Compound; Case; Functional; Remark; Result
Cl⁻-induced Al–N bond scission in the AlN model cluster Al(OH)2(H2O)-NHAl(OH)2(H2O) in water; 1 M etchant, 3 more waters treated explicitly, bond from the metal to the incoming group forms first; ωB97M-V/SMD//B3LYP-D4; "this method missed its lab check; in ωB97M-V/SMD it lies below a neighboring minimum, so is no barrier from that side; includes the metal's uptake of water; the metal may hold too few waters; forms with a further bridge, which can be much lower, were left out"; ΔG of TS1 for Al-Cl bond formation at 25 °C with respect to the separate reactants 11.4 kJ mol⁻¹
the aqueous cleavage of the Si-O bond of SiF3-OGe(OH)3 (a cluster model of SiGe's oxide) by H3PO4; 3 further explicit waters, etchant at 1 mol/L, associative path; LC-ωPBE-D3(BJ)/SMD//B3LYP-D4; "this method missed its lab check; in ωB97M-V/SMD it lies below a neighboring minimum, so is no barrier from that side"; "ΔG of TS1 for Si-O bond formation at 25 °C with respect to the separate reactants 15.7 kJ mol⁻¹; G_rel of the 4th TS (H transfer, 25 °C, zero at separated reactants) 22.2 kJ mol⁻¹"
the aqueous cleavage of the Ge-Ge bond of Ge(OH)3-GeH3 (a cluster model of germanium) by water; 3 further explicit waters, in pure water, associative path; ωB97M-V/SMD//B3LYP-D4; "this method missed its lab check; in ωB97M-V/SMD it lies below a neighboring minimum, so is no barrier from that side"; relative Gibbs free energy of TS1 (Ge-O bond forming and 2 H transfers, 25 °C, separated reactants set to zero) 85.3 kJ mol⁻¹
aqueous Si–Cl bond breaking by H2O with HF as promoter in SiH2(SiH3)–Cl (cluster model for Si following halogen-based etching); extra explicit waters: 3, etchant: 1 M, mechanism: associative; ωB97M-V/C-PCM//B3LYP-D4; "this method missed its lab check; no saddle was found, so a constrained structure stands in for it"; ΔG of TS1 for Si-O bond formation at 25 °C with respect to the separate reactants 40.0 kJ mol⁻¹
Si–O bond cleavage in Si(OSiH3)2F-OSiH3 (a cluster model of SiO2) by HCl in aqueous solution; microsolvated by 3 additional H2O, c(preassociated etchant) = 1 mol/L, associative path; PBE0-D3(BJ)/SMD//B3LYP-D4; "this method missed its lab check; in ωB97M-V/SMD it lies below a neighboring minimum, so is no barrier from that side"; ΔG of TS1 for Si-Cl bond formation at 25 °C with respect to the separate reactants 81.6 kJ mol⁻¹
the aqueous cleavage of the Ge-O bond of GeF3-OGe(OH)3 (a cluster model of GeO2) by H3PO4; 3 further explicit waters, etchant at 1 mol/L, associative path; ωB97M-V/C-PCM//B3LYP-D4; "this method missed its lab check; no saddle was found, so a constrained structure stands in for it; in ωB97M-V/SMD it lies below a neighboring minimum, so is no barrier from that side"; ΔG_TS1 referenced to the separate reactants (Ge–O bond making and H transfer, T = 25 °C) 15.8 kJ mol⁻¹
Si–Ge bond cleavage in SiH2(GeH3)-GeH3 (a cluster model of SiGe) by HF in aqueous solution; extra explicit waters: 3, etchant: 1 M, mechanism: associative; PBE0-D3(BJ)/SMD//B3LYP-D4; "this method missed its lab check; in ωB97M-V/SMD it lies below a neighboring minimum, so is no barrier from that side"; "relative Gibbs free energy of TS1 (Si-F bond forming and 2 H transfers, 25 °C, separated reactants set to zero) 72.1 kJ mol⁻¹; ΔG(separated reactants → H-transfer TS3) at 25 °C 89.4 kJ mol⁻¹"
hydrolysis of the Si–Ge bond in the SiGe cluster model Si(SiH3)2(OH)-GeH3 by H2O in aqueous solution; model with 3 extra explicit waters, reacting directly in pure water without forming an adduct; ωB97M-V/C-PCM//B3LYP-D4; "this method missed its lab check; in ωB97M-V/SMD it lies below a neighboring minimum, so is no barrier from that side"; "G(TS1) − G(separated reactants) at 25 °C (forming Si–O and breaking Si–Ge with H transfer) 78.5 kJ mol⁻¹; Gibbs free energy change from the isolated reactants to the second transition state (hydrogen transfer) at 25 °C 72.3 kJ mol⁻¹"
oxidation of the Si–Ge bond in the SiGe cluster model Si(GeH3)(OH)2-GeH3 by HOCl in aqueous solution; microsolvated by 3 additional H2O, c(etchant) = 1 mol/L, oxidation in multiple steps; ωB97M-V/C-PCM//B3LYP-D4; "this method missed its lab check; in ωB97M-V/SMD it lies below a neighboring minimum, so is no barrier from that side"; ΔG_TS1 referenced to the separate reactants (Si–O bond making and H transfer, T = 25 °C) 70.4 kJ mol⁻¹
reaction of HF with the SiF2O(SiH2O) ring (a cluster representing strained SiO2) in water that breaks the Si–O bond of SiF2-O; extra explicit waters: 3, etchant: 1 M, mechanism: associative; r2SCAN-D4/SMD//B3LYP-D4; "this method missed its lab check; no saddle was found, so a constrained structure stands in for it"; relative Gibbs free energy of TS1 (Si-O bond forming and 2 H transfers, 25 °C, separated reactants set to zero) 30.5 kJ mol⁻¹
the aqueous oxidation of the Si-Si bond of SiHF2-SiH3 (a cluster model of silicon) by HO2⁻; 3 further explicit waters, etchant at 1 mol/L, multistep oxidation; LC-ωPBE-D3(BJ)/SMD//B3LYP-D4; "this method missed its lab check; no saddle was found, so a constrained structure stands in for it; in ωB97M-V/SMD it lies below a neighboring minimum, so is no barrier from that side"; ΔG of TS1 for Si-O bond formation at 25 °C with respect to the separate reactants 15.7 kJ mol⁻¹
aqueous-phase scission of the Si-C linkage by HF in the SiF3-CH3 cluster representing a low-κ SiCOH dielectric; 1 further explicit water, etchant at 1 mol/L, associative path; LC-ωPBE-D3(BJ)/SMD//B3LYP-D4; "this method missed its lab check; in ωB97M-V/SMD it lies below a neighboring minimum, so is no barrier from that side"; ΔG_TS1 referenced to the separate reactants (Si–F bond making and H transfer, T = 25 °C) 50.6 kJ mol⁻¹
Si–N bond-breaking reaction between HF and Si(NH2)2F-NHSiH3 (silicon nitride in the cluster approximation) under aqueous conditions; extra explicit waters: 2, etchant: 1 M, mechanism: associative; ωB97M-V/C-PCM//B3LYP-D4; "this method missed its lab check; in ωB97M-V/SMD it lies below a neighboring minimum, so is no barrier from that side"; "ΔG of TS1 for Si-F bond formation at 25 °C with respect to the separate reactants 36.0 kJ mol⁻¹; ΔG(separated reactants → H-transfer TS3) at 25 °C -20.4 kJ mol⁻¹"
the aqueous cleavage of the Si-N bond of SiF3-N(SiH3)2 (a cluster model of silicon nitride) by NH2O⁻; 3 further explicit waters, etchant at 1 mol/L, associative path; PBE0-D3(BJ)/SMD//B3LYP-D4; "this method missed its lab check; no saddle was found, so a constrained structure stands in for it; in ωB97M-V/SMD it lies below a neighboring minimum, so is no barrier from that side"; ΔG of TS1 for Si-N bond formation at 25 °C with respect to the separate reactants 33.1 kJ mol⁻¹
the aqueous cleavage of the Ge-Ge bond of GeH2(OH)-GeH3 (a cluster model of germanium) by F⁻; 3 further explicit waters, etchant at 1 mol/L, associative path; PBE0-D3(BJ)/SMD//B3LYP-D4; "this method missed its lab check; no saddle was found, so a constrained structure stands in for it"; ΔG of TS1 for Ge-F bond formation at 25 °C with respect to the separate reactants 101.6 kJ mol⁻¹
the aqueous cleavage of the Si-O bond of Si(OSiH3)2F-OSiH3 (a cluster model of SiO2) by H2O2 (keeping its O-O bond); 3 further explicit waters, etchant at 1 mol/L, associative path; ωB97M-V/SMD//B3LYP-D4; "this method missed its lab check; in ωB97M-V/SMD it lies below a neighboring minimum, so is no barrier from that side"; ΔG_TS1 referenced to the separate reactants (Si–O bond making and H transfer, T = 25 °C) 54.7 kJ mol⁻¹